r2SCAN+rVV10 run on AlN(10-10) surface with each top-layer Al capped by one NH2 and each top-layer N by one H, band of the N-C stretch of CH3 bonded to N (mixed with the C-C stretch of CH3 bonded to C; the 2nd highest in wavenumber of 3 such; one mode per cell) at the reacting site after the step N-H* + Hf(NEtMe)4 → N-Hf(NEtMe)3* + HNEtMe, cell area 0.9 nm² (remark: noisy force constants; the product may have lower forms) finished: bond-parallel Cartesian force constant k∥ between the two bonded atoms = 19.6 eV/Å², participation of the named motion in the band = 37 %
r2SCAN+rVV10 run on a-SiO2 surface at a coverage of 4.1 OH/nm², band of the antisymmetric C-H stretch of CH3 bonded to N (mixed with the antisymmetric C-H stretch of CH3 bonded to Si; the higher in wavenumber of 2 such; 2 modes per cell) at the reacting site after the step O-H* + SiMe3(NMe2) → O-SiMe2(NMe2)* + CH4, cell area 1.5 nm² (remark: one small patch, and a learned potential made the glass; noisy force constants; the product may have lower forms) finished: bond-parallel Cartesian force constant k∥ between the two bonded atoms = 30.3 eV/Å², participation of the named motion in the band = 74 %